Simulation summary

r2SCAN+rVV10 gives Y2Te3 (C2/m) (at 600 K) a lattice thermal conductivity of 1.6 W/(m K), an isotopically pure lattice thermal conductivity of 1.6 W/(m K), a lattice thermal conductivity in 100 nm grains of 1.2 W/(m K), a lattice thermal diffusivity of 1.4 mm²/s, an isochoric heat capacity of 1.19 MJ/(m³ K) and a heat capacity weighted anharmonic linewidth percent of frequency of 2.4. r2SCAN predicts that IrAsTe (No. 198) (T/K = 300) has a lattice thermal conductivity of 20 W/(m K), an isotopically pure lattice thermal conductivity of 21 W/(m K), a lattice thermal conductivity in 100 nm grains of 9.4 W/(m K), a lattice thermal diffusivity of 10 mm²/s, an isochoric heat capacity of 1.95 MJ/(m³ K) and a heat capacity weighted anharmonic linewidth percent of frequency of 0.21. r2SCAN+rVV10 gives Al2BaSe4 (No. 66) (T/K = 300) a lattice thermal conductivity of 2.6 W/(m K), an isotopically pure lattice thermal conductivity of 2.7 W/(m K), a lattice thermal conductivity in 100 nm grains of 1.9 W/(m K), a lattice thermal diffusivity of 2.0 mm²/s, an isochoric heat capacity of 1.33 MJ/(m³ K) and a heat capacity weighted anharmonic linewidth percent of frequency of 1.4. r2SCAN gives GaScZn3O6 (No. 160) (T/K = 300) a lattice thermal conductivity of 20 W/(m K), an isotopically pure lattice thermal conductivity of 20 W/(m K), a lattice thermal conductivity in 100 nm grains of 11 W/(m K), a lattice thermal diffusivity of 7.0 mm²/s, an isochoric heat capacity of 2.81 MJ/(m³ K) and a heat capacity weighted anharmonic linewidth percent of frequency of 1.4. r2SCAN gives Cu3TaSe3S (R3m) (at 300 K) a lattice thermal conductivity (a) of 5.2 W/(m K), a lattice thermal conductivity (b) of 5.2 W/(m K) and a lattice thermal conductivity (c) of 4.9 W/(m K). r2SCAN+rVV10 predicts that Cd2GeSiAs4 (I-4) (at 600 K) has a lattice thermal conductivity of 3.0 W/(m K), an isotopically pure lattice thermal conductivity of 3.0 W/(m K), a lattice thermal conductivity in 100 nm grains of 1.6 W/(m K), a lattice thermal diffusivity of 1.8 mm²/s, an isochoric heat capacity of 1.67 MJ/(m³ K) and a heat capacity weighted anharmonic linewidth percent of frequency of 2.8. r2SCAN+U gives FeCrV4O12 (C2) (at 600 K) a lattice thermal conductivity of 2.1 W/(m K), an isotopically pure lattice thermal conductivity of 2.1 W/(m K), a lattice thermal conductivity in 100 nm grains of 1.9 W/(m K), a lattice thermal diffusivity of 0.74 mm²/s, an isochoric heat capacity of 2.87 MJ/(m³ K) and a heat capacity weighted anharmonic linewidth percent of frequency of 5.7. r2SCAN predicts that La3YO6 (Ia-3) (at 300 K) has a lattice thermal conductivity of 6.4 W/(m K), an isotopically pure lattice thermal conductivity of 6.4 W/(m K), a lattice thermal conductivity in 100 nm grains of 3.6 W/(m K), a lattice thermal diffusivity of 3.2 mm²/s, an isochoric heat capacity of 2.02 MJ/(m³ K) and a heat capacity weighted anharmonic linewidth percent of frequency of 2.1.